First-principles data

MACE-MPA-0 (machine-learned potential) gives MgSc3 in Imm2 an alloy formation energy referenced to the P63/mmc phases of scandium and magnesium of 31.05 meV per atom.
MACE-MPA-0 (machine-learned potential) gives orthorhombic Mg3Sc in Imm2, No. 44 an alloy formation energy referenced to the P63/mmc phases of scandium and magnesium of 11.39 meV per atom.
DFT (LDA) predicts that MgSc in C2/m (remark: doubtful: it includes the strain energy of another functional's geometry) has an alloy formation energy referenced to the P63/mmc phases of scandium and magnesium of 12.65 meV per atom.